Relaxed structures from a DFT study of these cases:
- C on O's site with added H near the interface of amorphous Al2O3 on β-Ga2O3(-201)
- C on O's site near the interface of amorphous Al2O3 on β-Ga2O3(-201)

They can include metastable forms and reference structures, such as a clean host or a free molecule. Learned potentials proposed many of the starting structures, and made any amorphous part.

A periodic cell (Al48CGa60O161, charge +3, net moment 1 μB), relaxed in r2SCAN:
270
Lattice="10.5862 0 0 0.3246 10.5813 0 0 0 25.3893" pbc="T T T"
Al 0.479 9.926 0.015
Ga 5.99 8.659 0.119
Ga 3.702 6.638 0.184
Ga 9.911 2.247 0.336
Ga 7.852 0.114 0.416
Ga 1.72 4.22 0.42
O 3.404 4.837 0.835
O 5.467 6.919 0.796
O 1.016 2.668 1.113
O 0.416 5.492 1.09
O 7.612 9.058 1.073
O 4.787 9.916 1.122
O 9.617 0.445 1.2
O 3.92 1.884 1.242
O 6.258 3.981 1.163
O 8.411 6.092 1.175
O 6.686 1.381 1.316
O 2.638 7.657 1.277
O 10.505 8.457 1.322
O 1.878 10.408 1.32
O 8.892 3.326 1.498
Ga 6.487 5.849 1.985
Ga 4.378 3.73 2.062
Ga 3.24 9.239 2.136
Ga 2.121 1.568 2.207
Ga 1.069 7.146 2.211
Ga 8.725 7.982 2.163
Ga 5.106 0.752 2.398
Ga 7.307 2.856 2.475
Ga 9.422 4.915 2.477
Ga 10.878 10.075 2.618
O 4.988 5.264 3.136
O 2.831 3.157 3.179
O 7.168 7.297 3.159
O 3.361 0.363 3.311
O 9.92 6.671 3.281
O 5.554 2.487 3.359
O 7.716 4.578 3.395
O 2.101 6.016 3.432
O 4.298 8.161 3.423
O 1.529 8.793 3.389
O 0.674 1.041 3.504
O 9.299 9.395 3.478
O 10.558 3.94 3.638
O 6.452 10.226 3.563
O 8.33 1.755 3.699
Ga 3.821 6.459 3.917
Ga 6.016 8.473 3.936
Ga 1.728 4.326 4.008
Ga 7.82 0.05 4.097
Ga 10.053 2.246 4.076
Ga 3.235 0.497 5.145
Ga 9.785 6.842 5.129
Ga 5.416 2.62 5.185
Ga 7.593 4.728 5.209
Ga 1.432 8.907 5.208
O 4.934 0.949 5.809
O 9.277 5.173 5.831
O 0.873 7.25 5.765
O 3.099 9.416 5.774
O 7.084 3.069 5.889
O 1.598 4.467 5.899
O 3.693 6.582 5.861
O 5.886 8.61 5.853
O 10.839 10.122 5.934
O 7.646 0.229 5.99
O 2.116 1.695 5.991
O 9.903 2.432 5.989
O 4.279 3.806 5.963
O 6.45 5.91 5.969
O 8.634 8.008 5.974
Ga 8.231 1.889 6.78
Ga 10.532 4.144 6.813
Ga 6.243 10.237 6.79
Ga 4.868 5.373 6.924
Ga 1.958 6.228 6.95
Ga 4.105 8.297 6.932
Ga 0.588 1.06 6.964
Ga 2.755 3.221 6.987
Ga 7.089 7.42 6.968
Ga 9.311 9.505 6.972
O 9.411 0.686 7.861
O 0.906 2.894 7.985
O 3.13 4.993 7.986
O 0.395 5.595 8.007
O 5.316 7.112 7.972
O 2.575 7.737 7.99
O 7.473 9.251 7.978
O 4.785 9.849 7.979
O 1.601 0.023 8.226
O 3.802 2.133 8.21
O 8.146 6.364 8.22
O 10.319 8.47 8.23
O 5.869 4.357 8.252
O 6.902 1.688 8.494
O 8.509 3.265 8.518
Ga 3.3 0.45 8.789
Ga 9.841 6.795 8.822
Ga 1.428 8.924 8.793
Ga 5.345 2.742 8.901
Ga 7.489 4.845 8.919
C 7.915 2.257 9.293
Ga 9.268 0.853 9.745
Ga 5.136 7.299 9.837
Ga 0.735 3.112 9.855
Ga 2.956 5.199 9.853
Ga 7.295 9.441 9.852
O 0.292 1.395 10.37
O 2.465 3.503 10.37
O 4.655 5.623 10.43
O 6.84 7.735 10.387
O 9.015 9.842 10.38
O 5.817 0.076 10.637
O 3.11 0.676 10.634
O 1.799 6.398 10.631
O 3.962 8.489 10.585
O 1.232 9.126 10.635
O 5.29 2.821 10.742
O 10.158 4.306 10.657
O 9.64 7.023 10.672
O 7.436 4.929 10.76
Ga 1.326 0.31 11.621
Ga 4.581 9.996 11.646
Ga 3.439 2.474 11.695
Ga 0.267 5.854 11.707
Ga 7.834 6.752 11.736
Ga 2.429 7.914 11.683
Ga 10.066 8.78 11.662
Ga 5.638 4.609 11.768
Ga 6.255 1.556 11.868
Ga 8.675 3.921 11.883
O 1.911 1.853 12.615
O 10.675 10.332 12.602
O 7.521 0.502 12.735
O 9.669 2.588 12.72
O 6.946 3.291 12.731
O 4.078 4.005 12.679
O 6.293 6.133 12.722
O 8.498 8.265 12.652
O 2.844 9.643 12.669
O 4.625 1.213 12.782
O 1.271 4.713 12.835
O 9.092 5.53 12.826
O 0.664 7.575 12.789
O 5.667 8.947 12.811
O 3.444 6.876 12.933
Ga 9.202 0.93 13.364
Ga 0.765 3.045 13.391
Ga 7.334 9.422 13.436
Ga 2.922 5.202 13.497
Ga 5.12 7.331 13.51
Al 2.747 9.765 14.455
Al 4.608 1.226 14.613
Al 6.875 3.404 14.599
Al 0.539 7.689 14.632
Al 9.118 5.57 14.671
O 6.265 1.77 14.949
O 4.408 10.153 14.934
O 8.55 3.92 15.017
O 1.252 0.295 15.126
O 10.765 6.017 15.121
O 9.047 1.011 15.173
O 0.678 2.943 15.197
O 5.648 4.566 15.208
O 2.139 8.269 15.176
O 2.853 5.09 15.289
O 7.971 6.739 15.329
O 5.294 7.411 15.336
O 7.227 9.55 15.255
O 3.471 2.351 15.375
O 9.945 8.798 15.4
Al 1.797 1.753 16.03
Al 6.401 6.117 15.954
Al 7.254 0.725 16.142
Al 4.03 3.93 16.128
Al 9.609 2.784 16.215
Al 5.516 9.092 16.195
Al 10.468 10.394 16.182
Al 1.342 5.202 16.483
Al 8.431 8.331 16.458
O 5.574 0.197 17.02
O 7.909 2.353 16.969
Al 2.31 8.353 17.003
O 0.069 1.423 17.118
O 10.454 4.21 17.181
O 8.675 10.259 17.25
O 6.718 8.128 17.347
O 3.92 9.089 17.277
O 2.627 4.204 17.448
O 6.923 5.272 17.398
O 1.471 6.821 17.35
O 1.004 9.512 17.444
O 2.56 1.074 17.555
O 5.075 3.534 17.662
O 9.286 7.21 17.708
Al 4.048 0.181 17.936
Al 6.953 3.422 18.095
Al 1.032 0.47 18.305
Al 8.211 5.94 18.379
Al 3.797 4.122 18.741
Al 0.305 7.415 18.711
Al 7.775 0.505 18.876
Al 10.205 4.093 18.925
O 8.451 4.242 18.982
O 6.626 1.901 19.142
Al 6.607 8.255 19.136
O 10.68 5.739 19.559
O 2.095 7.906 19.614
O 4.366 0.442 19.675
O 4.169 5.563 19.671
O 7.473 6.793 19.732
O 4.909 8.333 19.727
O 7.531 9.61 19.739
O 0.462 2.852 19.846
O 9.143 0.671 19.908
O 10.293 8.579 19.933
O 1.163 0.165 19.963
O 3.488 2.927 20
Al 3.593 7.172 20.133
Al 5.218 2.056 20.277
Al 1.938 3.047 20.813
Al 4.41 9.709 20.805
Al 10.531 1.258 20.919
Al 1.233 9.097 20.851
Al 9.059 9.576 20.891
O 5.819 3.707 20.957
Al 5.031 5.288 21.338
Al 0.328 5.803 21.308
Al 7.988 6.471 21.403
O 1.663 4.637 21.664
O 4.082 6.845 21.818
O 2.911 9.41 21.771
O 9.248 5.217 21.854
O 8.654 8.005 21.934
O 10.606 10.22 21.94
O 5.413 1.459 21.976
O 1.572 1.806 21.953
O 0.916 7.303 22.002
O 6.409 6.22 22.085
O 5.531 9.305 22.107
O 9.504 2.188 22.254
O 8.151 10.52 22.342
Al 5.617 3.122 22.749
Al 6.164 0.05 22.753
O 4.299 4.388 22.766
Al 5.488 7.62 22.828
Al 8.904 3.718 22.9
Al 9.27 0.625 23.217
Al 2.656 4.737 23.155
O 7.204 3.685 23.485
Al 3.115 9.383 23.555
Al 1.751 1.695 23.669
Al 0.992 7.348 23.732
Al 8.636 8.271 23.676
O 6.929 7.943 24.003
O 3.065 0.506 24.107
O 2.074 3.381 24.148
O 2.195 6.094 24.23
O 4.277 8.127 24.207
O 9.88 7.022 24.252
O 1.539 8.927 24.273
O 0.252 1.012 24.375
O 5.284 2.404 24.411
O 9.752 4.1 24.445
O 9.418 9.71 24.426
O 6.219 10.483 24.521
O 8.27 1.663 24.711
Al 4.502 0.957 25.125
Al 6.838 2.865 25.113
Al 9.605 5.635 25.295

A periodic cell (Al48CGa60O161, charge +2), relaxed in r2SCAN:
270
Lattice="10.5862 0 0 0.3246 10.5813 0 0 0 25.3893" pbc="T T T"
Al 0.468 9.936 0.023
Ga 5.977 8.671 0.116
Ga 3.688 6.647 0.188
Ga 9.898 2.251 0.345
Ga 7.841 0.125 0.419
Ga 1.707 4.228 0.427
O 3.393 4.844 0.832
O 5.455 6.926 0.785
O 1.003 2.673 1.111
O 0.406 5.501 1.09
O 7.603 9.065 1.062
O 4.775 9.928 1.123
O 9.605 0.453 1.197
O 3.911 1.893 1.25
O 6.241 3.991 1.172
O 8.397 6.098 1.18
O 6.672 1.395 1.31
O 2.623 7.67 1.275
O 10.489 8.468 1.326
O 1.863 10.419 1.328
O 8.865 3.342 1.481
Ga 6.47 5.861 1.988
Ga 4.365 3.738 2.068
Ga 3.227 9.249 2.147
Ga 2.1 1.577 2.223
Ga 1.055 7.157 2.218
Ga 8.707 7.997 2.174
Ga 5.094 0.761 2.411
Ga 7.295 2.861 2.487
Ga 9.402 4.917 2.489
Ga 10.856 10.09 2.633
O 4.971 5.275 3.129
O 2.813 3.168 3.172
O 7.148 7.309 3.151
O 3.344 0.37 3.318
O 9.907 6.675 3.282
O 5.547 2.49 3.375
O 7.705 4.574 3.412
O 2.091 6.017 3.424
O 4.291 8.162 3.418
O 1.512 8.801 3.39
O 0.644 1.059 3.51
O 9.272 9.414 3.478
O 10.54 3.929 3.639
O 6.447 10.23 3.562
O 8.319 1.756 3.692
Ga 3.809 6.463 3.929
Ga 1.708 4.331 4.011
Ga 6.004 8.481 3.955
Ga 7.803 0.066 4.146
Ga 10.024 2.248 4.141
Ga 9.78 6.834 5.136
Ga 3.225 0.497 5.16
Ga 5.426 2.609 5.212
Ga 7.589 4.705 5.236
Ga 1.424 8.903 5.215
O 4.927 0.938 5.812
O 9.279 5.163 5.825
O 0.876 7.236 5.752
O 3.096 9.405 5.761
O 7.089 3.052 5.932
O 1.588 4.46 5.896
O 3.687 6.575 5.86
O 5.882 8.611 5.86
O 10.824 10.118 5.916
O 7.635 0.24 6.027
O 2.086 1.694 5.979
O 9.853 2.437 6.042
O 4.27 3.8 5.957
O 6.439 5.907 5.957
O 8.624 7.995 5.965
Ga 10.53 4.138 6.818
Ga 6.248 10.239 6.825
Ga 4.865 5.364 6.933
Ga 4.104 8.294 6.933
Ga 0.562 1.056 6.976
Ga 8.181 1.898 6.977
Ga 2.742 3.214 6.987
Ga 1.951 6.224 6.962
Ga 7.088 7.398 6.984
Ga 9.303 9.496 6.969
O 9.421 0.645 7.872
O 0.892 2.886 7.99
O 3.12 4.986 7.985
O 0.387 5.588 8.006
O 5.307 7.101 7.972
O 2.57 7.735 7.984
O 7.476 9.194 7.972
O 4.77 9.839 7.971
O 1.594 0.004 8.206
O 3.769 2.124 8.19
O 5.867 4.342 8.238
O 8.141 6.298 8.215
O 10.321 8.434 8.202
O 6.804 1.56 8.5
O 8.417 3.141 8.741
Ga 3.286 0.441 8.783
Ga 9.819 6.775 8.83
Ga 1.412 8.913 8.795
Ga 5.337 2.718 8.864
Ga 7.492 4.773 8.953
C 7.748 2.066 9.573
Ga 9.232 0.799 9.753
Ga 5.126 7.297 9.84
Ga 7.314 9.395 9.844
Ga 0.7 3.088 9.865
Ga 2.944 5.178 9.861
O 0.271 1.366 10.367
O 2.421 3.5 10.386
O 4.635 5.631 10.437
O 6.836 7.705 10.385
O 9.046 9.738 10.358
O 5.821 0.035 10.572
O 3.094 0.669 10.616
O 1.802 6.399 10.632
O 3.974 8.504 10.587
O 1.238 9.116 10.633
O 5.167 2.874 10.694
O 10.149 4.308 10.665
O 9.64 7.004 10.677
O 7.418 4.965 10.779
Ga 6.434 1.635 11.539
Ga 1.328 0.31 11.612
Ga 4.612 10.048 11.641
Ga 3.468 2.47 11.682
Ga 0.269 5.849 11.703
Ga 7.827 6.75 11.748
Ga 2.448 7.925 11.667
Ga 10.069 8.764 11.675
Ga 5.625 4.62 11.773
Ga 8.657 3.928 11.878
O 1.929 1.85 12.614
O 10.679 10.33 12.606
O 7.524 0.543 12.676
O 4.702 1.224 12.69
O 9.673 2.606 12.725
O 6.94 3.34 12.714
O 4.075 4.013 12.699
O 6.282 6.144 12.739
O 8.489 8.269 12.664
O 2.85 9.653 12.663
O 1.269 4.725 12.848
O 9.094 5.533 12.836
O 0.664 7.575 12.789
O 5.668 8.964 12.8
O 3.44 6.894 12.939
Ga 9.194 0.941 13.337
Ga 0.777 3.044 13.377
Ga 7.33 9.478 13.391
Ga 2.924 5.216 13.494
Ga 5.12 7.355 13.5
Al 2.765 9.78 14.442
Al 4.636 1.256 14.504
Al 6.871 3.416 14.556
Al 0.549 7.695 14.62
Al 9.126 5.569 14.67
O 4.428 10.194 14.915
O 6.276 1.789 14.951
O 8.544 3.921 15.029
O 1.266 0.299 15.127
O 0.185 6.027 15.129
O 9.055 1.021 15.157
O 0.692 2.95 15.19
O 5.653 4.575 15.202
O 2.152 8.282 15.164
O 7.235 9.574 15.226
O 3.494 2.358 15.336
O 2.862 5.106 15.29
O 7.984 6.743 15.334
O 5.302 7.431 15.33
O 9.961 8.803 15.396
Al 6.405 6.126 15.937
Al 1.826 1.764 16.004
Al 7.266 0.731 16.12
Al 4.044 3.933 16.106
Al 9.618 2.782 16.206
Al 5.536 9.117 16.171
Al 10.48 10.404 16.166
Al 8.443 8.344 16.442
Al 1.351 5.21 16.474
O 5.609 0.194 17.04
O 7.932 2.335 16.999
Al 2.324 8.363 16.982
O 0.077 1.426 17.11
O 10.46 4.218 17.175
O 8.69 10.258 17.232
O 6.732 8.141 17.332
O 3.931 9.108 17.258
O 2.627 4.199 17.437
O 6.916 5.286 17.392
O 1.49 6.831 17.351
O 1.019 9.516 17.44
O 2.577 1.091 17.542
O 5.078 3.541 17.655
O 9.295 7.223 17.704
Al 4.067 0.197 17.919
Al 6.957 3.432 18.084
Al 1.05 0.48 18.287
Al 8.205 5.961 18.365
Al 3.797 4.129 18.728
Al 0.312 7.434 18.701
Al 7.775 0.532 18.845
Al 10.205 4.113 18.915
O 8.451 4.266 18.976
O 6.621 1.924 19.149
Al 6.609 8.279 19.117
O 10.688 5.756 19.555
O 2.094 7.923 19.622
O 4.362 0.458 19.668
O 4.165 5.571 19.665
O 7.47 6.816 19.721
O 4.909 8.347 19.716
O 7.53 9.635 19.723
O 0.454 2.876 19.849
O 9.132 0.692 19.901
O 10.293 8.597 19.928
O 1.157 0.188 19.952
O 3.484 2.944 19.999
Al 3.595 7.184 20.122
Al 5.214 2.071 20.277
Al 1.933 3.064 20.81
Al 1.229 9.12 20.843
Al 4.405 9.723 20.795
Al 10.52 1.279 20.906
Al 9.051 9.6 20.876
O 5.813 3.721 20.968
Al 5.024 5.301 21.337
Al 0.323 5.819 21.304
Al 7.982 6.491 21.392
O 1.659 4.653 21.666
O 9.24 5.235 21.848
O 4.079 6.862 21.809
O 2.906 9.433 21.769
O 8.647 8.025 21.927
O 10.6 10.242 21.93
O 5.402 1.475 21.979
O 1.566 1.823 21.952
O 0.905 7.317 22.005
O 6.405 6.237 22.077
O 5.529 9.319 22.096
O 9.495 2.206 22.251
O 8.143 10.538 22.337
Al 6.156 0.065 22.751
Al 5.609 3.137 22.757
O 4.292 4.407 22.772
Al 5.481 7.637 22.821
Al 8.895 3.736 22.9
Al 9.264 0.639 23.214
Al 2.647 4.751 23.159
O 7.197 3.699 23.493
Al 3.105 9.4 23.554
Al 1.74 1.709 23.669
Al 0.981 7.362 23.734
Al 8.628 8.284 23.672
O 6.92 7.958 23.997
O 3.055 0.521 24.11
O 2.063 3.395 24.15
O 2.189 6.112 24.228
O 4.269 8.145 24.199
O 9.868 7.034 24.255
O 1.529 8.942 24.273
O 0.242 1.023 24.374
O 5.276 2.417 24.416
O 9.746 4.12 24.439
O 9.412 9.721 24.42
O 6.205 10.494 24.517
O 8.261 1.67 24.709
Al 4.493 0.968 25.134
Al 6.831 2.873 25.126
Al 9.593 5.646 25.302

A periodic cell (Al48CGa60O161, charge +1, net moment 1 μB), relaxed in r2SCAN:
270
Lattice="10.5862 0 0 0.3246 10.5813 0 0 0 25.3893" pbc="T T T"
Al 0.452 9.93 0.027
Ga 5.964 8.671 0.122
Ga 3.674 6.65 0.204
Ga 9.877 2.249 0.35
Ga 7.821 0.13 0.417
Ga 1.689 4.23 0.434
O 3.376 4.847 0.829
O 5.441 6.93 0.787
O 7.595 9.064 1.046
O 0.981 2.673 1.103
O 0.391 5.502 1.089
O 4.757 9.939 1.108
O 9.585 0.457 1.189
O 3.892 1.9 1.245
O 6.215 4.003 1.171
O 8.381 6.112 1.179
O 6.653 1.414 1.286
O 2.607 7.68 1.281
O 10.476 8.471 1.316
O 1.838 10.423 1.324
O 8.83 3.36 1.453
Ga 6.452 5.873 2.012
Ga 4.35 3.744 2.075
Ga 2.072 1.583 2.225
Ga 1.035 7.171 2.231
Ga 8.684 8.004 2.182
Ga 3.21 9.261 2.156
Ga 5.069 0.775 2.419
Ga 7.274 2.873 2.489
Ga 9.383 4.921 2.491
Ga 10.835 10.101 2.634
O 4.944 5.288 3.13
O 2.784 3.177 3.161
O 7.119 7.334 3.161
O 3.304 0.371 3.296
O 9.89 6.68 3.279
O 5.524 2.504 3.363
O 7.677 4.598 3.397
O 2.073 6.019 3.419
O 4.28 8.174 3.419
O 1.486 8.813 3.398
O 0.612 1.071 3.512
O 9.257 9.417 3.461
O 6.443 10.233 3.519
O 10.514 3.919 3.631
O 8.307 1.755 3.659
Ga 3.786 6.479 3.938
Ga 1.681 4.335 4.015
Ga 5.982 8.509 4.005
Ga 7.788 0.066 4.143
Ga 9.991 2.249 4.185
Ga 3.169 0.509 5.147
Ga 9.755 6.843 5.139
Ga 5.403 2.607 5.217
Ga 7.557 4.73 5.23
Ga 1.383 8.926 5.231
O 4.87 0.928 5.722
O 0.855 7.247 5.738
O 9.255 5.168 5.803
O 3.061 9.415 5.752
O 7.082 3.068 5.884
O 4.234 3.808 5.934
O 1.558 4.466 5.893
O 6.406 5.933 5.948
O 3.665 6.59 5.859
O 5.855 8.677 5.897
O 10.788 10.141 5.944
O 7.67 0.201 5.988
O 2.031 1.705 5.971
O 8.599 8.003 5.951
O 9.799 2.445 6.077
Ga 10.495 4.147 6.82
Ga 4.833 5.366 6.923
Ga 4.095 8.33 6.936
Ga 0.501 1.086 6.996
Ga 8.054 1.869 7.04
Ga 2.719 3.216 6.979
Ga 1.928 6.243 6.96
Ga 7.047 7.454 6.969
Ga 9.247 9.52 6.971
Ga 6.219 10.404 6.951
O 9.352 0.687 7.938
O 6.476 1.34 7.993
O 0.868 2.898 7.994
O 3.092 5.004 7.976
O 0.355 5.614 7.971
O 5.29 7.101 7.978
O 2.543 7.754 7.972
O 7.467 9.183 7.988
O 4.703 9.841 7.997
O 1.545 0.015 8.202
O 3.704 2.149 8.211
O 5.808 4.298 8.205
O 8.106 6.318 8.189
O 10.284 8.449 8.2
Ga 3.23 0.462 8.778
Ga 5.392 2.593 8.784
O 8.255 3.162 8.796
Ga 9.786 6.781 8.816
Ga 1.378 8.92 8.788
Ga 7.372 4.848 8.941
Ga 9.288 0.853 9.82
Ga 5.168 7.302 9.844
Ga 0.788 3.066 9.873
Ga 2.987 5.181 9.853
Ga 7.357 9.415 9.85
C 8.293 2.487 10.055
O 0.408 1.331 10.366
O 2.506 3.49 10.381
O 4.675 5.629 10.435
O 6.859 7.738 10.42
O 9.075 9.79 10.389
O 5.877 0.05 10.616
O 3.147 0.659 10.631
O 5.306 2.803 10.641
O 10.279 4.347 10.596
O 1.841 6.383 10.644
O 4.001 8.484 10.606
O 1.262 9.1 10.636
O 9.663 7.017 10.664
O 7.387 5.054 10.757
Ga 1.377 0.299 11.645
Ga 8.68 3.741 11.609
Ga 4.644 10.009 11.62
Ga 6.374 1.595 11.724
Ga 3.51 2.455 11.659
Ga 0.279 5.82 11.696
Ga 2.464 7.901 11.663
Ga 10.099 8.756 11.667
Ga 5.683 4.614 11.763
Ga 7.869 6.707 11.755
O 1.986 1.848 12.641
O 10.714 10.316 12.622
O 7.562 0.52 12.732
O 4.713 1.213 12.729
O 6.91 3.303 12.72
O 4.118 3.996 12.661
O 8.531 8.238 12.675
O 2.879 9.636 12.672
O 9.72 2.611 12.763
O 1.309 4.716 12.849
O 9.112 5.446 12.765
O 6.312 6.131 12.776
O 0.685 7.559 12.788
O 5.692 8.967 12.827
O 3.465 6.886 12.949
Ga 9.247 0.947 13.347
Ga 0.813 3.043 13.385
Ga 7.374 9.436 13.402
Ga 2.966 5.194 13.474
Ga 5.144 7.346 13.5
Al 2.778 9.759 14.446
Al 4.649 1.233 14.543
Al 6.884 3.397 14.535
Al 9.133 5.522 14.593
Al 0.557 7.667 14.611
O 4.438 10.171 14.937
O 6.293 1.77 14.97
O 8.544 3.896 15.046
O 1.283 0.281 15.138
O 0.184 5.996 15.111
O 9.076 1.008 15.172
O 0.72 2.946 15.208
O 5.661 4.545 15.202
O 2.159 8.262 15.165
O 7.258 9.544 15.238
O 2.88 5.083 15.277
O 8.007 6.706 15.31
O 5.322 7.409 15.336
O 3.511 2.339 15.359
O 9.978 8.782 15.399
Al 6.427 6.09 15.911
Al 1.837 1.748 16.015
Al 7.293 0.708 16.119
Al 4.056 3.922 16.106
Al 9.629 2.767 16.208
Al 5.553 9.088 16.178
Al 10.491 10.383 16.174
Al 8.456 8.315 16.429
Al 1.35 5.183 16.453
O 5.624 0.17 17.048
O 7.952 2.301 17.031
Al 2.332 8.338 16.978
O 0.096 1.408 17.119
O 10.466 4.2 17.183
O 8.711 10.238 17.236
O 1.493 6.807 17.345
O 6.751 8.125 17.337
O 3.941 9.08 17.266
O 2.635 4.187 17.432
O 6.923 5.271 17.385
O 1.03 9.492 17.448
O 2.591 1.067 17.55
O 5.084 3.532 17.663
O 9.303 7.207 17.702
Al 4.079 0.171 17.921
Al 6.963 3.42 18.085
Al 1.063 0.458 18.29
Al 8.205 5.953 18.359
Al 3.797 4.12 18.727
Al 0.317 7.425 18.696
Al 7.783 0.535 18.834
Al 10.206 4.108 18.918
O 8.452 4.261 18.98
Al 6.618 8.275 19.116
O 6.62 1.919 19.159
O 10.693 5.749 19.558
O 2.095 7.912 19.623
O 4.364 0.447 19.671
O 4.164 5.563 19.666
O 7.475 6.81 19.72
O 4.915 8.34 19.717
O 7.534 9.635 19.718
O 9.135 0.69 19.898
O 0.454 2.873 19.856
O 10.292 8.589 19.926
O 1.159 0.179 19.957
O 3.481 2.938 20.001
Al 3.598 7.177 20.119
Al 5.212 2.066 20.28
Al 1.932 3.063 20.818
Al 1.226 9.11 20.847
Al 4.405 9.714 20.798
Al 10.519 1.276 20.908
Al 9.049 9.601 20.874
O 5.808 3.717 20.974
Al 5.021 5.295 21.34
Al 0.32 5.816 21.307
Al 7.98 6.49 21.393
O 1.657 4.652 21.672
O 9.235 5.232 21.846
O 4.077 6.858 21.807
O 2.905 9.426 21.771
O 8.639 8.026 21.929
O 10.595 10.238 21.928
O 5.394 1.471 21.981
O 1.564 1.82 21.957
O 0.898 7.316 22.006
O 6.401 6.235 22.075
O 5.53 9.314 22.095
O 9.49 2.206 22.249
O 8.138 10.543 22.329
Al 6.153 0.063 22.751
Al 5.601 3.132 22.764
O 4.285 4.405 22.773
Al 5.475 7.635 22.825
Al 8.886 3.733 22.903
Al 9.256 0.64 23.217
Al 2.641 4.75 23.169
O 7.187 3.697 23.498
Al 3.095 9.399 23.559
Al 1.732 1.708 23.677
Al 0.97 7.361 23.737
Al 8.618 8.281 23.676
O 6.91 7.953 23.997
O 3.048 0.52 24.11
O 2.055 3.395 24.155
O 2.179 6.115 24.227
O 4.259 8.145 24.196
O 9.857 7.03 24.252
O 1.518 8.942 24.271
O 0.232 1.02 24.371
O 5.265 2.412 24.416
O 9.741 4.129 24.431
O 9.403 9.719 24.412
O 6.2 10.492 24.513
O 8.253 1.667 24.696
Al 4.485 0.962 25.144
Al 6.816 2.871 25.142
Al 9.577 5.647 25.307
